Calculated properties

[DFT (r2SCAN)] Zr4AsC2S (P-6m2), on the lattice of Zr4AsN2S: phonon-limited resistivity at 300 K = 30 μΩ cm
[DFT (r2SCAN)] trigonal CaLaPtCu (P3m1): phonon-limited resistivity at 300 K = 40 μΩ cm
[DFT (r2SCAN)] tetragonal Zr2WSi2 (P4/mbm): phonon-limited resistivity at 300 K = 46 μΩ cm
[DFT (PBEsol)] rhombohedral V3Mo3Ge2 (R32): phonon-limited resistivity at 300 K = 44 μΩ cm
[DFT (PBEsol)] trigonal Y3HfAl8 (P3m1), lattice parameters set to Sc3HfAl8 values: phonon-limited resistivity at 300 K = 31 μΩ cm
[DFT (PBEsol)] trigonal PtNiCuAl3 (P3m1): phonon-limited resistivity at 300 K = 10 μΩ cm
[DFT (PBEsol)] tetragonal TiMo5Sb2 (P-4m2): phonon-limited resistivity at 300 K = 20 μΩ cm
[DFT (PBEsol)] CuAg (P-3m1): phonon-limited resistivity at 300 K = 3 μΩ cm
[DFT (PBEsol)] rhombohedral Pt5Pd3 (R-3m): phonon-limited resistivity at 300 K = 10 μΩ cm
[DFT (PBEsol)] ScNiCu (Cmcm): phonon-limited resistivity at 300 K = 24 μΩ cm
[DFT (r2SCAN)] trigonal CoNiCuAl3 (P3m1), (11-20)-plane biaxial strain: -1.6%: phonon-limited resistivity at 300 K = 8 μΩ cm
[DFT (PBEsol)] orthorhombic NiAl (Pmmn): phonon-limited resistivity at 300 K = 8 μΩ cm; vs expt.: NiAl (CsCl structure, Pm-3m): resistivity 9.8 μΩ cm (298 K)